With RPBE, we obtain for AlBNAs [R3m] a lowest optical phonon at the zone centre (negative if imaginary) of 156.8 cm⁻¹. Calculations on K4ZnBiAs [R3m] with DFT-LDA (remark: doubtful) yield a hole mass (harmonic mean over directions) of 1.508 m_e.